a Si vacancy with added 4 H near the interface of SiO2 on the polar faces of 4H-SiC (depth 0.7 Å in the 4H-SiC, SiO2 on Si-face (0001), interface 1) was studied in HSE (remark: one site in one model; shallow levels aren't counted), where its stable charge state across the 4H-SiC band gap equals 0.00 e.